| formula | space group | functional | remark | top zone-centre optical mode [cm⁻¹] |
|---|---|---|---|---|
| Sr₂AlNbO₆ | P4/mmm, no. 123 | PBEsol | without LO-TO splitting | 765 |
| HfSiN2O | Cc | SevenNet-0+D3(BJ) (machine-learned potential) | without LO-TO splitting | 985 |
| CoNi2Ge6 | Immm | PET-OMat-S (machine-learned potential) | without LO-TO splitting | 237 |
| PtNiCu | P3m1, no. 156 | EAM (force field) | without LO-TO splitting | 265 |